DFT results

- *CH3OH → *CH3O + *H on CO*-precovered Mo(110), 12.5 CO* nm⁻², 1.12 nm² of surface per periodic cell: optB88-vdW//rev-vdW-DF2 (remark: the same calculation in rev-vdW-DF2 missed its lab check on clean surfaces' barriers; any barrier to entering the layer is left out) TS energy vs. gas-phase reactant 0.22 eV